{"formula": "Sc2AlB6", "sg": "Pbam", "xc": "r2SCAN meta-GGA", "remark": "metallic, and in good metals electrons carry most of the heat", "B/G": 1.09, "longitudinal wave velocity [km s⁻¹]": 11.2, "sound velocity vT (shear mode) [km s⁻¹]": 7.17, "Debye velocity [km s⁻¹]": 7.88, "Debye temperature (ΘD) [K]": 1107, "amorphous limit of the lattice thermal conductivity [W m⁻¹ K⁻¹]": 3.2}
{"formula": "ZnInAlSe4", "sg": "I-4", "xc": "r2SCAN+rVV10", "B/G": 1.85, "longitudinal wave velocity [km s⁻¹]": 3.89, "sound velocity vT (shear mode) [km s⁻¹]": 2.18, "Debye velocity [km s⁻¹]": 2.43, "Debye temperature (ΘD) [K]": 247, "amorphous limit of the lattice thermal conductivity [W m⁻¹ K⁻¹]": 0.54}
{"formula": "HfMoSn", "sg": "I4mm", "xc": "r2SCAN meta-GGA", "remark": "metallic, and in good metals electrons carry most of the heat", "B/G": 1.82, "longitudinal wave velocity [km s⁻¹]": 4.89, "sound velocity vT (shear mode) [km s⁻¹]": 2.76, "Debye velocity [km s⁻¹]": 3.07, "Debye temperature (ΘD) [K]": 341, "amorphous limit of the lattice thermal conductivity [W m⁻¹ K⁻¹]": 0.81}
{"formula": "beta-NaFeO2-type lithium indium disulfide", "xc": "r2SCAN meta-GGA", "B/G": 2.24, "longitudinal wave velocity [km s⁻¹]": 4.33, "sound velocity vT (shear mode) [km s⁻¹]": 2.29, "Debye velocity [km s⁻¹]": 2.56, "Debye temperature (ΘD) [K]": 269, "amorphous limit of the lattice thermal conductivity [W m⁻¹ K⁻¹]": 0.62}